First-principles data

a near-interface Al-O bond (regular, non-defective) in the Al2O3/Ge(001) stack (0.9 Å into the amorphous Al2O3 from interface 1, the upper (001) face of Ge against Al2O3, total charge 0, reaction: Al-O + HF → Al-F + H-O) was studied in r²SCAN + harmonic transition-state theory (remark: one path at one site in one model; a route with other bond changes is lower; only H's modes are counted, with one too many at the saddle; no tunnelling; not checked against measurements), where its kinetic isotope effect on the forward rate, hydrogen over deuterium (at 125 °C) equals 1.7 and its kinetic isotope effect on the forward rate, hydrogen over deuterium (at 400 °C) equals 1.4.
A Si dangling bond (backed by three Si, a centre of the Pb family) near the interface of SiO2 on Si(001) (model 3) (0.9 Å into the Si from interface 1, total charge 0, reaction: Si-H + H′2 → Si-H′ + HH′) was studied in r²SCAN + harmonic transition-state theory (remark: one path at one site in one model; only H's modes are counted; no tunnelling; the same calculation in HSE06 missed its lab check), where its kinetic isotope effect on the forward rate, hydrogen over deuterium (at 125 °C) equals 2.6, its kinetic isotope effect on the forward rate, hydrogen over deuterium (at 400 °C) equals 2.2, its kinetic isotope effect on the reverse rate, hydrogen over deuterium (at 125 °C) equals 2.7 and its kinetic isotope effect on the reverse rate, hydrogen over deuterium (at 400 °C) equals 2.3.